Mo9Se11 (P6_3/m) was studied in r2SCAN meta-GGA, where its formation enthalpy equals -0.57 eV atom⁻¹.

Within r2SCAN+rVV10, barium germanate (BaGeO3) (P6_3/mmc) is found to have a formation enthalpy of -2.46 eV atom⁻¹.